## IrSbFe2O6 (space group #36)
r²SCAN results
total magnetic moment per atom: 0.85 Bohr magnetons per atom

## orthorhombic Fe$_{2}$PtNi (space group Pmmm)
LDA results
total magnetic moment per atom: 1.53 Bohr magnetons per atom

## RuIr2NbO8 (space group Cmm2)
revPBE results
theoretical E$_{gap}$: 0.00 eV

## CaCdAlSi2 (space group P3m1), on the lattice of SrCdAlSi2
revTPSS results
theoretical E$_{gap}$: 0.00 eV